First-principles data

2H-WTe₂, two-dimensional (2D) nanosheet, layer number N = 1 by DFT (LDA) => energy of cleavage 0.24 J/m^2
Bi₂Br₃I₃, two-dimensional (2D) nanosheet by DFT-PBE => lattice parameter a 7.595 Å, lattice parameter b 13.18 Å, mean nearest-neighbour distance 2.973 Å, thickness excluding van der Waals radii 3.778 Å, average nearest-neighbor distance around Br (CN = 2) 2.920 Å
CuGaSe2 (space group P4/mmm) by DFT-PBE => electronic DOS in a window of about ±0.4 eV centered on the Fermi energy 0.396 states/eV per atom
monoclinic La₃LuO₆(010) surface (space group Cm, #8), t_film = 7.7 Å by DFT (LDA) => E_surf 1.16 J/m^2